DFT results

Within r2SCAN+D4, Be2S5Zn3 (R3m) is found to have an effective mass of electrons of 0.41 m_e.
magnesium tetraboride (Pnma) ((100)-plane biaxial strain: +1.2%) was studied in SCAN+rVV10, where its effective mass of electrons equals 0.45 m_e.
Within r2SCAN, InO2Tl (Ima2) is found to have an effective mass of electrons of 0.65 m_e.
FK3O4Se (P-43m) (cell parameters taken from K3TeO4F) was studied in HSE06, where its effective mass of electrons equals 0.56 m_e.
Within PBEsol, Rb2TeBr2Cl2I2 (C2/m) (-1.5% uniaxial strain along [010]) (remark: doubtful) is found to have an effective mass of electrons of 0.45 m_e.
C4H10N4Te2 (P-1) (at 4 gigapascals) was studied in r2SCAN+D3(BJ), where its effective mass of electrons equals 2.08 m_e.
BiHInK (P3m1) was studied in TASK, where its effective mass of electrons equals 0.06 m_e.
Within optB88-vdW, gallium dibromide (Cm) (cell parameters taken from GaI2) (remark: doubtful) is found to have an effective mass of electrons of 3.31 m_e.
C6H6S6 (P2_1/c) (at 1.5 gigapascals) was studied in rVV10, where its effective mass of electrons equals 1.33 m_e.
bismuth dioxide (C2/c) was studied in optB88-vdW, where its effective mass of electrons equals 0.84 m_e.
Within LDA, C2H4N2Se2 (P2_1/c) is found to have an effective mass of electrons of 1.09 m_e.
Cd2O8Pd2Pt (C2/m) was studied in r2SCAN (remark: doubtful), where its effective mass of electrons equals 1.15 m_e.
Within r2SCAN+rVV10, GeO8Pb5 (P-1) ((001)-plane biaxial strain: -2%) (remark: doubtful) is found to have an effective mass of electrons of 1.05 m_e.
Within LDA, chalcopyrite silver gallium selenide (+1.5% [110]/[001] shear strain) (remark: doubtful: the gap is so narrow that the bands may be inverted) is found to have an effective mass of electrons of 0.04 m_e.
Within r2SCAN, Ba2Lu4O9Sr (R32) is found to have an effective mass of electrons of 0.52 m_e.
O2Sc2Se (Immm) was studied in MS-PBEl (remark: doubtful), where its effective mass of electrons equals 1.68 m_e.
Within rVV10, Al3N2As (R32) is found to have an effective mass of electrons of 0.26 m_e.
AcInOS2 (P4/nmm) was studied in r2SCAN, where its effective mass of electrons equals 1.39 m_e.
Mo3Te8W (Imm2) (-1.6% axial strain in the [100] direction) was studied in r2SCAN+rVV10 (remark: doubtful), where its effective mass of electrons equals 0.49 m_e.
Within LDA, HgNa4P2 (R-3m) (-0.75% axial strain in the [0001] direction) is found to have an effective mass of electrons of 0.21 m_e.
AgF2Na (Pmma) was studied in r2SCAN, where its effective mass of electrons equals 0.47 m_e.
Within vdW-DF-cx, brannerite-type zinc metavanadate (C2/m) (-1% axial strain in the [001] direction) (remark: doubtful) is found to have an effective mass of electrons of 1.60 m_e.
Ba2HIO (P-1) (P-1 ordering, 57% unlike pairs) was studied in PBEsol (remark: doubtful: it relaxed to a cell whose proportions differ from the given one's by over 8%), where its effective mass of electrons equals 1.44 m_e.
Within HSE06+D3, C2HgN2 (I-42d) (+3% [110]/[001] shear strain) is found to have an effective mass of electrons of 1.34 m_e.